First-principles data

| Compound | Case | Method | Zero-point energy [eV] |
|---|---|---|---|
| gaseous Co(NH2)(iPr-amd)⁻ | triplet, anion of: amido(N,N'-diisopropylacetamidinato)cobalt | ωB97X-D3(BJ) | 7.271 |
| gaseous CoCp(C2Me2)(CO)⁺ | doublet, cation of: (2-butyne)(carbonyl)(cyclopentadienyl)cobalt | ωB97X-D3(BJ) | 4.918 |
| gaseous Co(acac)(C2H4)⁺ | quartet, cation of: (acetylacetonato)(ethylene)cobalt | ωB97X-D3(BJ) | 4.551 |
| gaseous Ti(OMe)4(NHMe2) | name: (dimethylamine)tetramethoxotitanium | ωB97X-D3(BJ) | 7.187 |
| gaseous Ru(acac)2(cod) | name: bis(acetylacetonato)(1,5-cyclooctadiene)ruthenium | ωB97X-D3(BJ) | 11.305 |
| gaseous SnCl3(hfac) | name: trichloro(hexafluoroacetylacetonato)tin | ωB97X-D3(BJ) | 1.957 |
| gaseous InCl2(hmds)⁺ | doublet, cation of: (bis(trimethylsilyl)amido)dichloroindium | ωB97X-D3(BJ) | 6.302 |
| gaseous Sc(vinyl)3⁺ | doublet, rearranged, cation of: trivinylscandium | ωB97X-D3(BJ) | 3.486 |